Relaxed structures from a DFT study of these cases:
- the reaction Al(CF3COO)* + F* + CF3COOH(g) → Al(CF3COO)2* + HF(g) at a top Al atom (originally bonded to 3 F and 3 O) on fluorinated α-Al2O3(0001), with 10.2 F per nm²
- the reaction Al(CF3COO)2* + F* → Al vacancy + AlF(CF3COO)2(g) at a top Al atom (originally bonded to 3 F and 3 O) on fluorinated α-Al2O3(0001), with 10.2 F per nm²
- the reaction Al* + 3 F* → Al vacancy + AlF3(g) at a top Al atom (originally bonded to 3 F and 3 O) on fluorinated α-Al2O3(0001), with 10.2 F per nm²
- the reaction Al* + 3 F* + 2 CF3COOH(g) → Al vacancy + AlF(CF3COO)2(g) + 2 HF(g) at a top Al atom (originally bonded to 3 F and 3 O) on fluorinated α-Al2O3(0001), with 10.2 F per nm²
- a top Al atom (originally bonded to 3 F and 3 O) carrying 1 CF3COO (the surface has 1 F fewer) on fluorinated α-Al2O3(0001), with 10.2 F per nm²
- a top Al atom (originally bonded to 3 F and 3 O) carrying 2 CF3COO (the surface has 2 F fewer) on fluorinated α-Al2O3(0001), with 10.2 F per nm²

They can include metastable forms and reference structures, such as a clean host or a free molecule. Learned potentials proposed many of the starting structures, and made any amorphous part.

A slab (Al56C4F32O74), relaxed in r2SCAN+rVV10 with the first 42 atoms held:
166
Lattice="12.5758 0 0 -6.2879 10.891 0 0 0 30" pbc="T T F"
F 8.126 1.446 6.001
F 3.639 3.002 6.001
F -0.848 4.56 6
F 7.23 6.113 6.001
F 2.74 7.672 6
F -1.755 9.225 6
F 6.331 10.783 6
Al 0.031 0.167 7.603
Al 8.114 1.724 7.604
Al 3.624 3.28 7.603
Al -0.867 4.836 7.604
Al 7.217 6.391 7.604
Al 2.726 7.947 7.604
Al -1.766 9.503 7.603
F 8.436 0.029 8.319
F 3.944 1.584 8.319
F -0.547 3.14 8.318
F 7.538 4.697 8.318
F 3.046 6.253 8.318
F -1.445 7.808 8.318
F 6.639 9.364 8.318
O 11.106 0.622 8.385
O 1.325 1.072 8.357
O 6.614 2.178 8.385
O 9.409 2.628 8.357
O 2.123 3.734 8.385
O 4.918 4.184 8.357
O -2.368 5.29 8.385
O 0.427 5.74 8.357
O 5.716 6.846 8.385
O -4.065 7.295 8.357
O 1.225 8.402 8.385
O 4.02 8.852 8.357
O -3.267 9.957 8.384
O -0.472 10.407 8.357
Al 5.508 1.033 9.221
Al 1.017 2.589 9.221
Al 9.102 4.145 9.221
Al 4.61 5.701 9.221
Al 0.118 7.257 9.221
Al -4.372 8.813 9.221
Al 3.712 10.369 9.221
Al 2.661 0.471 9.542
Al 10.747 2.026 9.544
Al 6.255 3.583 9.545
Al 1.767 5.138 9.543
Al -2.731 6.69 9.546
Al 5.357 8.248 9.545
Al 0.87 9.808 9.536
O 4.288 0.108 10.46
O 6.814 0.524 10.485
O 9.61 0.904 10.47
O -0.2 1.668 10.471
O 2.321 2.085 10.488
O 5.121 2.453 10.466
O 7.884 3.222 10.47
O 10.407 3.637 10.491
O 0.63 4.014 10.472
O 3.388 4.779 10.463
O 5.919 5.193 10.485
O 8.71 5.566 10.478
O -1.099 6.327 10.471
O 1.423 6.75 10.487
O 4.221 7.123 10.467
O 6.984 7.89 10.47
O -3.068 8.304 10.484
O -0.267 8.677 10.462
O 2.49 9.451 10.458
O 5.021 9.868 10.483
O -4.762 10.235 10.471
Al 0.015 0.01 11.299
Al 8.095 1.568 11.299
Al 3.612 3.127 11.295
Al -0.882 4.672 11.296
Al 7.192 6.231 11.312
Al 2.713 7.797 11.296
Al -1.778 9.343 11.266
Al 5.377 1.034 11.82
Al 0.894 2.587 11.823
Al 8.957 4.141 11.83
Al 4.48 5.701 11.829
Al -0.003 7.244 11.811
Al -4.523 8.806 11.824
Al 3.587 10.372 11.811
O 11.157 0.522 12.631
O 3.856 1.683 12.629
O 6.678 2.056 12.622
O 2.175 3.621 12.644
O 4.692 4.05 12.63
O -2.318 5.179 12.643
O 2.962 6.358 12.646
O 5.776 6.732 12.626
O -1.531 7.906 12.631
O 1.283 8.279 12.624
O 3.794 8.733 12.618
O -3.229 9.852 12.629
O -0.697 10.263 12.636
O 8.362 0.14 12.651
O 1.106 0.929 12.657
O 9.191 2.488 12.663
O -0.621 3.253 12.658
O 7.45 4.793 12.681
O 0.211 5.601 12.674
O 8.289 7.152 12.652
O 6.55 9.47 12.667
Al 0.952 9.891 13.541
Al 2.74 0.576 13.579
Al 10.814 2.126 13.581
Al 6.289 3.653 13.616
Al 1.873 5.228 13.602
Al -2.676 6.788 13.559
Al 5.393 8.332 13.625
Al -1.926 9.341 13.836
Al 12.463 0.007 13.889
Al 7.957 1.552 13.898
Al 3.513 3.102 13.891
Al -1 4.672 13.889
Al 7.032 6.216 13.914
Al 2.632 7.774 13.894
O 2.392 1.961 14.742
F 5.087 2.584 14.653
O 10.467 3.538 14.75
F 4.191 7.353 14.668
O -2.985 8.192 14.73
F -0.316 8.772 14.665
O 6.882 0.382 14.756
F 9.537 1.007 14.811
O -0.411 1.53 14.767
O 7.667 3.055 14.789
F 0.556 4.126 14.822
O 3.183 4.605 14.795
O 5.966 5.074 14.788
F 8.646 5.683 14.811
O -1.315 6.183 14.794
O 1.496 6.642 14.77
O 6.79 7.75 14.774
O 2.262 9.288 14.757
O 5.073 9.786 14.757
F -4.828 10.345 14.822
O -2.21 10.828 14.786
Al -0.021 7.149 15.406
Al 0.892 2.434 15.497
Al 8.953 3.992 15.493
Al -4.493 8.652 15.498
Al 3.555 10.194 15.508
Al 5.439 0.505 15.724
Al 4.517 5.199 15.801
O -0.681 9.965 16.913
O 4.832 3.786 16.953
F 4.241 6.348 16.951
O 5.472 1.651 17.075
F 0.923 2.714 17.109
F 8.869 4.255 17.108
O -0.148 7.787 17.065
F -4.381 8.895 17.114
F 3.422 10.456 17.118
C 5.434 2.848 17.474
C -0.417 8.935 17.541
C 6.169 3.093 18.817
F 7.292 2.384 18.871
F 6.442 4.377 18.978
C -0.444 8.993 19.089
F -1.539 8.357 19.512
F -0.481 10.251 19.505
F 0.631 8.393 19.587
F 5.357 2.689 19.805

A slab (Al56C4F32O74), relaxed in r2SCAN+rVV10 with the first 42 atoms held:
166
Lattice="12.5758 0 0 -6.2879 10.891 0 0 0 30" pbc="T T F"
F 8.126 1.446 6.001
F 3.639 3.002 6.001
F -0.848 4.56 6
F 7.23 6.113 6.001
F 2.74 7.672 6
F -1.755 9.225 6
F 6.331 10.783 6
Al 0.031 0.167 7.603
Al 8.114 1.724 7.604
Al 3.624 3.28 7.603
Al -0.867 4.836 7.604
Al 7.217 6.391 7.604
Al 2.726 7.947 7.604
Al -1.766 9.503 7.603
F 8.436 0.029 8.319
F 3.944 1.584 8.319
F -0.547 3.14 8.318
F 7.538 4.697 8.318
F 3.046 6.253 8.318
F -1.445 7.808 8.318
F 6.639 9.364 8.318
O 11.106 0.622 8.385
O 1.325 1.072 8.357
O 6.614 2.178 8.385
O 9.409 2.628 8.357
O 2.123 3.734 8.385
O 4.918 4.184 8.357
O -2.368 5.29 8.385
O 0.427 5.74 8.357
O 5.716 6.846 8.385
O -4.065 7.295 8.357
O 1.225 8.402 8.385
O 4.02 8.852 8.357
O -3.267 9.957 8.384
O -0.472 10.407 8.357
Al 5.508 1.033 9.221
Al 1.017 2.589 9.221
Al 9.102 4.145 9.221
Al 4.61 5.701 9.221
Al 0.118 7.257 9.221
Al -4.372 8.813 9.221
Al 3.712 10.369 9.221
Al 2.663 0.473 9.541
Al 10.745 2.025 9.545
Al 6.255 3.58 9.546
Al 1.765 5.136 9.542
Al -2.728 6.691 9.542
Al 5.358 8.249 9.542
Al 0.868 9.809 9.539
O 4.286 0.113 10.457
O 6.817 0.526 10.484
O 9.61 0.899 10.471
O -0.202 1.666 10.471
O 2.32 2.084 10.489
O 5.119 2.457 10.468
O 7.883 3.223 10.47
O 10.406 3.637 10.489
O 0.628 4.013 10.47
O 3.389 4.782 10.466
O 5.916 5.197 10.486
O 8.713 5.567 10.472
O -1.1 6.327 10.468
O 1.423 6.746 10.488
O 4.22 7.125 10.469
O 6.984 7.889 10.47
O -3.068 8.305 10.483
O -0.269 8.674 10.458
O 2.494 9.445 10.468
O 5.018 9.862 10.491
O -4.764 10.235 10.466
Al 0.018 0.013 11.298
Al 8.096 1.568 11.31
Al 3.609 3.126 11.305
Al -0.885 4.67 11.295
Al 7.2 6.229 11.298
Al 2.708 7.79 11.29
Al -1.778 9.35 11.271
Al 5.375 1.036 11.826
Al 0.893 2.582 11.825
Al 8.957 4.136 11.832
Al 4.48 5.698 11.82
Al -0.015 7.249 11.808
Al -4.508 8.813 11.816
Al 3.582 10.369 11.819
O 11.153 0.515 12.636
O 3.864 1.698 12.643
O 6.669 2.064 12.626
O 2.175 3.624 12.634
O 4.693 4.057 12.638
O -2.321 5.18 12.639
O 5.761 6.744 12.635
O 8.287 7.156 12.649
O -1.534 7.907 12.63
O 1.279 8.283 12.617
O -3.227 9.855 12.622
O -0.699 10.257 12.612
O 8.361 0.135 12.656
O 1.105 0.927 12.657
O 9.189 2.482 12.656
O -0.624 3.251 12.655
O 7.448 4.804 12.662
O 0.204 5.603 12.665
O 2.966 6.362 12.659
O 3.8 8.71 12.654
O 6.562 9.477 12.656
Al 2.757 0.58 13.599
Al 10.806 2.126 13.58
Al 6.293 3.661 13.622
Al 1.838 5.221 13.578
Al -2.669 6.792 13.564
Al 5.43 8.354 13.58
Al 0.925 9.905 13.552
Al -1.922 9.356 13.846
Al 12.466 0.013 13.892
Al 7.927 1.546 13.919
Al 3.511 3.108 13.911
Al -1.012 4.667 13.892
Al 7.069 6.226 13.889
Al 2.589 7.782 13.878
O 6.833 0.377 14.729
O 2.367 1.979 14.731
F 5.072 2.648 14.738
O 10.46 3.533 14.744
O -2.994 8.197 14.726
F -0.318 8.764 14.659
O 5.063 9.76 14.741
F 9.521 1.003 14.828
O -0.424 1.523 14.772
O 7.676 3.083 14.761
F 0.555 4.131 14.802
O 3.165 4.637 14.763
O 5.969 5.109 14.753
F 8.646 5.688 14.801
O -1.318 6.183 14.79
O 1.482 6.644 14.764
F 4.144 7.238 14.82
O 6.776 7.752 14.765
O 2.261 9.282 14.761
F -4.84 10.344 14.826
O -2.191 10.841 14.759
Al -0.034 7.151 15.422
Al 0.877 2.433 15.513
Al 8.955 3.986 15.516
Al 4.458 5.539 15.509
Al -4.497 8.656 15.5
Al 3.549 10.201 15.5
Al 5.409 0.6 15.807
O -0.663 9.964 16.92
O 4.234 1.494 17.079
O 6.384 1.726 17.074
F 0.835 2.756 17.112
F 8.968 4.302 17.117
F 4.412 5.756 17.127
O -0.118 7.79 17.071
F -4.422 8.874 17.117
F 3.46 10.373 17.123
C -0.35 8.954 17.546
C 5.27 1.996 17.597
F 6.076 3.883 18.745
C 5.19 2.897 18.839
F 3.972 3.403 18.978
C -0.205 9.034 19.086
F 1.049 8.736 19.419
F -0.496 10.256 19.514
F -1.03 8.158 19.656
F 5.479 2.16 19.921

A slab (Al56C4F32O74), relaxed in r2SCAN+rVV10 with the first 42 atoms held:
166
Lattice="12.5758 0 0 -6.2879 10.891 0 0 0 30" pbc="T T F"
F 8.126 1.446 6.001
F 3.639 3.002 6.001
F -0.848 4.56 6
F 7.23 6.113 6.001
F 2.74 7.672 6
F -1.755 9.225 6
F 6.331 10.783 6
Al 0.031 0.167 7.603
Al 8.114 1.724 7.604
Al 3.624 3.28 7.603
Al -0.867 4.836 7.604
Al 7.217 6.391 7.604
Al 2.726 7.947 7.604
Al -1.766 9.503 7.603
F 8.436 0.029 8.319
F 3.944 1.584 8.319
F -0.547 3.14 8.318
F 7.538 4.697 8.318
F 3.046 6.253 8.318
F -1.445 7.808 8.318
F 6.639 9.364 8.318
O 11.106 0.622 8.385
O 1.325 1.072 8.357
O 6.614 2.178 8.385
O 9.409 2.628 8.357
O 2.123 3.734 8.385
O 4.918 4.184 8.357
O -2.368 5.29 8.385
O 0.427 5.74 8.357
O 5.716 6.846 8.385
O -4.065 7.295 8.357
O 1.225 8.402 8.385
O 4.02 8.852 8.357
O -3.267 9.957 8.384
O -0.472 10.407 8.357
Al 5.508 1.033 9.221
Al 1.017 2.589 9.221
Al 9.102 4.145 9.221
Al 4.61 5.701 9.221
Al 0.118 7.257 9.221
Al -4.372 8.813 9.221
Al 3.712 10.369 9.221
Al 2.67 0.476 9.543
Al 10.75 2.029 9.538
Al 6.25 3.582 9.548
Al 1.767 5.133 9.546
Al -2.729 6.693 9.538
Al 5.359 8.247 9.54
Al 0.867 9.807 9.538
O 4.3 0.106 10.469
O 6.818 0.519 10.495
O 9.617 0.904 10.475
O -0.203 1.668 10.465
O 2.325 2.082 10.491
O 5.127 2.452 10.478
O 7.878 3.227 10.465
O 10.408 3.642 10.484
O 0.626 4.009 10.474
O 3.386 4.778 10.464
O 5.915 5.198 10.475
O 8.711 5.572 10.472
O -1.111 6.335 10.464
O 1.42 6.748 10.477
O 4.219 7.126 10.464
O 6.987 7.892 10.467
O -3.066 8.304 10.486
O -0.271 8.684 10.468
O 2.498 9.444 10.462
O 5.021 9.866 10.491
O -4.752 10.241 10.47
Al 0.032 0.019 11.291
Al 8.087 1.572 11.305
Al 3.61 3.124 11.33
Al -0.89 4.68 11.293
Al 7.184 6.23 11.3
Al 2.708 7.777 11.284
Al -1.782 9.348 11.283
Al 0.902 2.606 11.834
Al 8.938 4.176 11.816
Al 4.465 5.691 11.826
Al -0.012 7.238 11.807
Al -4.493 8.802 11.816
Al 3.597 10.356 11.796
Al 5.391 1.05 11.85
O 8.398 0.146 12.648
O 11.192 0.511 12.633
O 3.875 1.671 12.648
O 9.178 2.52 12.614
O 4.701 4.058 12.624
O 0.194 5.594 12.616
O 5.763 6.746 12.616
O 8.303 7.149 12.648
O 1.275 8.289 12.594
O 3.802 8.71 12.642
O 6.578 9.482 12.638
O -3.193 9.848 12.616
O 1.079 0.963 12.667
O 6.705 2.041 12.668
O -0.635 3.216 12.668
O 2.193 3.603 12.653
O 7.436 4.814 12.656
O -2.326 5.148 12.667
O 2.952 6.353 12.654
O -1.512 7.915 12.652
O -0.675 10.278 12.7
Al 10.731 2.089 13.433
Al 2.705 0.555 13.538
Al 0.964 9.893 13.494
Al -2.661 6.787 13.591
Al 5.44 8.342 13.558
Al 6.28 3.668 13.65
Al 1.808 5.184 13.652
Al 8.066 1.615 13.941
Al -0.943 4.663 13.893
Al 7.079 6.244 13.889
Al 2.582 7.756 13.863
Al -1.88 9.314 13.878
Al 6.212 10.873 13.908
Al 3.542 3.108 13.952
F 7.014 0.392 14.707
F 5.107 2.735 14.721
F 0.572 4.269 14.737
O 1.468 6.676 14.729
O 6.784 7.784 14.728
O -3.02 8.227 14.73
O 2.226 9.286 14.711
O 5.067 9.742 14.711
F -2.24 10.795 14.721
O 9.692 1.098 14.818
O 2.509 1.925 14.763
O 7.695 3.152 14.763
O 10.511 3.465 14.788
O 3.19 4.655 14.775
O 5.983 5.151 14.763
F 8.63 5.666 14.827
O -1.333 6.184 14.751
F 4.14 7.256 14.806
F -0.355 8.813 14.837
O -4.83 10.53 14.896
O -0.361 1.486 15.069
Al 3.519 10.262 15.29
Al 4.469 5.56 15.52
Al -0.037 7.1 15.483
Al -4.54 8.79 15.456
Al 8.956 4.005 15.616
Al 1.307 1.277 15.786
Al 10.854 2.161 16.142
F 9.183 2.591 16.759
O -2.851 4.955 17.014
F 4.464 5.836 17.134
F -0.097 7.219 17.115
F -4.581 8.879 17.101
O 3.531 10.077 17.08
O -1.096 3.556 17.257
F 1.287 1.428 17.41
O 11.07 0.969 17.539
C -1.81 4.534 17.595
C 4.256 10.773 17.84
C -1.441 5.215 18.932
F -1.953 6.428 19.033
F -0.133 5.247 19.12
F 4.829 8.936 19.191
C 4.482 10.215 19.264
F 11.708 0.007 19.897
F -1.992 4.438 19.89
F 3.329 10.32 19.937

A slab (Al56C4F32O74), relaxed in r2SCAN+rVV10 with the first 42 atoms held:
166
Lattice="12.5758 0 0 -6.2879 10.891 0 0 0 30" pbc="T T F"
F 8.126 1.446 6.001
F 3.639 3.002 6.001
F -0.848 4.56 6
F 7.23 6.113 6.001
F 2.74 7.672 6
F -1.755 9.225 6
F 6.331 10.783 6
Al 0.031 0.167 7.603
Al 8.114 1.724 7.604
Al 3.624 3.28 7.603
Al -0.867 4.836 7.604
Al 7.217 6.391 7.604
Al 2.726 7.947 7.604
Al -1.766 9.503 7.603
F 8.436 0.029 8.319
F 3.944 1.584 8.319
F -0.547 3.14 8.318
F 7.538 4.697 8.318
F 3.046 6.253 8.318
F -1.445 7.808 8.318
F 6.639 9.364 8.318
O 11.106 0.622 8.385
O 1.325 1.072 8.357
O 6.614 2.178 8.385
O 9.409 2.628 8.357
O 2.123 3.734 8.385
O 4.918 4.184 8.357
O -2.368 5.29 8.385
O 0.427 5.74 8.357
O 5.716 6.846 8.385
O -4.065 7.295 8.357
O 1.225 8.402 8.385
O 4.02 8.852 8.357
O -3.267 9.957 8.384
O -0.472 10.407 8.357
Al 5.508 1.033 9.221
Al 1.017 2.589 9.221
Al 9.102 4.145 9.221
Al 4.61 5.701 9.221
Al 0.118 7.257 9.221
Al -4.372 8.813 9.221
Al 3.712 10.369 9.221
Al 2.67 0.476 9.543
Al 10.75 2.029 9.538
Al 6.25 3.582 9.548
Al 1.767 5.133 9.546
Al -2.729 6.693 9.538
Al 5.359 8.247 9.54
Al 0.867 9.807 9.538
O 4.3 0.106 10.469
O 6.818 0.519 10.495
O 9.617 0.904 10.475
O -0.203 1.668 10.465
O 2.325 2.082 10.491
O 5.127 2.452 10.478
O 7.878 3.227 10.465
O 10.408 3.642 10.484
O 0.626 4.009 10.474
O 3.386 4.778 10.464
O 5.915 5.198 10.475
O 8.711 5.572 10.472
O -1.111 6.335 10.464
O 1.42 6.748 10.477
O 4.219 7.126 10.464
O 6.987 7.892 10.467
O -3.066 8.304 10.486
O -0.271 8.684 10.468
O 2.497 9.444 10.462
O 5.021 9.866 10.491
O -4.752 10.241 10.47
Al 0.032 0.019 11.29
Al 8.087 1.572 11.304
Al 3.61 3.124 11.329
Al -0.89 4.68 11.294
Al 7.184 6.23 11.3
Al 2.708 7.777 11.284
Al -1.782 9.348 11.283
Al 0.901 2.606 11.834
Al 8.938 4.176 11.816
Al 4.465 5.691 11.826
Al -0.012 7.238 11.807
Al -4.493 8.802 11.816
Al 3.597 10.356 11.796
Al 5.391 1.05 11.85
O 8.399 0.146 12.647
O 11.192 0.511 12.633
O 3.875 1.671 12.648
O 9.179 2.52 12.614
O 4.701 4.058 12.624
O 0.194 5.594 12.616
O 5.763 6.746 12.616
O 8.303 7.149 12.648
O 1.275 8.289 12.594
O 3.802 8.71 12.642
O 6.578 9.482 12.638
O -3.193 9.848 12.616
O 1.079 0.963 12.667
O 6.705 2.041 12.668
O -0.635 3.216 12.668
O 2.193 3.603 12.653
O 7.436 4.814 12.656
O -2.326 5.148 12.667
O 2.952 6.353 12.654
O -1.512 7.915 12.652
O -0.675 10.278 12.7
Al 10.732 2.089 13.434
Al 2.705 0.555 13.538
Al 0.964 9.893 13.493
Al -2.661 6.787 13.591
Al 5.44 8.342 13.558
Al 6.28 3.668 13.65
Al 1.808 5.184 13.652
Al 8.066 1.615 13.941
Al -0.943 4.663 13.893
Al 7.079 6.244 13.889
Al 2.582 7.756 13.863
Al -1.88 9.314 13.878
Al 6.212 10.872 13.908
Al 3.542 3.108 13.952
F 7.013 0.392 14.707
F 5.107 2.736 14.721
F 0.571 4.269 14.737
O 1.467 6.677 14.73
O 6.784 7.784 14.728
O -3.02 8.227 14.73
O 2.226 9.286 14.711
O 5.067 9.742 14.711
F -2.24 10.795 14.721
O 9.692 1.098 14.818
O 2.509 1.925 14.763
O 7.695 3.152 14.763
O 10.511 3.465 14.788
O 3.19 4.655 14.775
O 5.983 5.151 14.763
F 8.63 5.665 14.828
O -1.333 6.184 14.751
F 4.14 7.256 14.807
F -0.356 8.813 14.838
O -4.83 10.529 14.895
O -0.362 1.486 15.068
Al 3.519 10.262 15.289
Al 4.469 5.56 15.52
Al -0.037 7.1 15.483
Al -4.54 8.79 15.456
Al 8.956 4.005 15.616
Al 1.307 1.276 15.786
Al 10.854 2.161 16.142
F 9.183 2.591 16.758
O -2.851 4.954 17.015
F 4.465 5.837 17.134
F -0.096 7.218 17.115
F -4.582 8.878 17.1
O 3.53 10.076 17.08
O -1.096 3.555 17.257
F 1.285 1.424 17.41
O 11.07 0.968 17.539
C -1.811 4.534 17.595
C 4.256 10.772 17.84
C -1.443 5.215 18.933
F -1.954 6.428 19.032
F -0.135 5.247 19.122
F 4.833 8.935 19.188
C 4.484 10.213 19.263
F 11.709 0.006 19.896
F -1.995 4.438 19.89
F 3.331 10.315 19.936

A slab (Al56C4F32O74), relaxed in r2SCAN+rVV10 with the first 42 atoms held:
166
Lattice="12.5758 0 0 -6.2879 10.891 0 0 0 30" pbc="T T F"
F 8.126 1.446 6.001
F 3.639 3.002 6.001
F -0.848 4.56 6
F 7.23 6.113 6.001
F 2.74 7.672 6
F -1.755 9.225 6
F 6.331 10.783 6
Al 0.031 0.167 7.603
Al 8.114 1.724 7.604
Al 3.624 3.28 7.603
Al -0.867 4.836 7.604
Al 7.217 6.391 7.604
Al 2.726 7.947 7.604
Al -1.766 9.503 7.603
F 8.436 0.029 8.319
F 3.944 1.584 8.319
F -0.547 3.14 8.318
F 7.538 4.697 8.318
F 3.046 6.253 8.318
F -1.445 7.808 8.318
F 6.639 9.364 8.318
O 11.106 0.622 8.385
O 1.325 1.072 8.357
O 6.614 2.178 8.385
O 9.409 2.628 8.357
O 2.123 3.734 8.385
O 4.918 4.184 8.357
O -2.368 5.29 8.385
O 0.427 5.74 8.357
O 5.716 6.846 8.385
O -4.065 7.295 8.357
O 1.225 8.402 8.385
O 4.02 8.852 8.357
O -3.267 9.957 8.384
O -0.472 10.407 8.357
Al 5.508 1.033 9.221
Al 1.017 2.589 9.221
Al 9.102 4.145 9.221
Al 4.61 5.701 9.221
Al 0.118 7.257 9.221
Al -4.372 8.813 9.221
Al 3.712 10.369 9.221
Al 2.669 0.478 9.544
Al 10.75 2.027 9.539
Al 1.77 5.133 9.547
Al -2.73 6.694 9.536
Al 5.357 8.248 9.539
Al 0.87 9.809 9.538
Al 6.247 3.579 9.551
O 4.3 0.11 10.467
O 6.815 0.525 10.487
O 9.617 0.907 10.47
O -0.204 1.674 10.464
O 2.324 2.086 10.493
O 5.122 2.453 10.484
O 7.878 3.225 10.467
O 10.407 3.645 10.481
O 0.628 4.011 10.48
O 3.381 4.775 10.473
O 5.916 5.194 10.478
O 8.71 5.569 10.473
O -1.109 6.332 10.465
O 1.421 6.751 10.486
O 4.218 7.122 10.465
O 6.988 7.89 10.459
O -3.063 8.302 10.481
O -0.266 8.683 10.468
O 2.499 9.441 10.461
O 5.02 9.864 10.484
O -4.752 10.239 10.463
Al 0.027 0.019 11.287
Al 8.091 1.568 11.3
Al 3.604 3.117 11.346
Al -0.888 4.673 11.271
Al 7.184 6.234 11.291
Al 2.715 7.782 11.298
Al -1.78 9.353 11.277
Al 8.937 4.163 11.811
Al 4.46 5.687 11.828
Al 0.002 7.248 11.802
Al -4.491 8.808 11.809
Al 3.599 10.362 11.799
Al 5.384 1.048 11.854
Al 0.882 2.6 11.85
O 8.371 0.138 12.607
O 11.199 0.503 12.617
O 1.091 0.957 12.648
O 9.194 2.542 12.636
O 4.689 4.056 12.633
O 0.198 5.599 12.617
O 5.758 6.745 12.609
O 8.297 7.147 12.634
O -1.499 7.914 12.637
O 1.284 8.29 12.62
O 3.801 8.71 12.645
O 6.578 9.476 12.615
O -3.18 9.845 12.599
O 3.866 1.667 12.667
O 6.699 2.05 12.668
O -0.661 3.221 12.691
O 2.171 3.594 12.688
O 7.442 4.803 12.678
O -2.344 5.158 12.676
O 2.955 6.356 12.67
O -0.668 10.275 12.69
Al 10.739 2.031 13.542
Al 0.975 9.893 13.511
Al 2.695 0.53 13.564
Al 6.258 3.658 13.647
Al -2.663 6.819 13.561
Al 5.441 8.36 13.553
Al 1.825 5.196 13.656
Al -0.948 4.714 13.832
Al 8.058 1.589 13.911
Al 7.054 6.252 13.872
Al 2.597 7.779 13.898
Al -1.865 9.319 13.863
Al 6.242 10.875 13.89
Al 3.513 3.072 13.99
F 6.977 0.385 14.687
O 9.598 1.118 14.721
F 5.101 2.734 14.735
O 1.466 6.68 14.747
O 6.779 7.783 14.712
O -3.009 8.229 14.695
O 5.08 9.759 14.697
F -2.211 10.782 14.725
O 2.523 1.867 14.829
O 7.687 3.099 14.807
F 0.505 4.284 14.776
O 3.178 4.64 14.793
O 5.988 5.14 14.763
F 8.646 5.694 14.83
O -1.347 6.199 14.75
F 4.144 7.243 14.824
F -0.334 8.815 14.825
O 2.278 9.323 14.754
O -4.797 10.486 14.83
O -1.987 3.523 14.906
O -0.34 1.506 14.953
Al 3.571 10.376 15.295
Al 8.95 4.046 15.434
Al -4.53 8.774 15.447
Al 4.471 5.547 15.525
Al -0.047 7.108 15.493
Al 1.322 1.2 15.893
Al -0.839 2.795 16.182
F 0.808 2.74 16.757
O 9.205 4.45 17.145
F 4.465 5.792 17.143
F -0.156 7.26 17.121
F -4.444 8.591 17.077
O 3.825 10.517 17.088
F 1.014 0.351 17.295
O -1.147 4.253 17.342
O 10.841 1.73 17.353
C 10.631 0.558 17.744
C -2.248 4.698 17.7
F -2.805 6.801 18.573
C -2.323 5.621 18.938
C 10.948 0.242 19.227
F 5.177 9.925 19.349
F -1.137 5.764 19.497
F 11.775 1.144 19.735
F 9.416 5.058 19.82
F 9.785 0.295 19.901
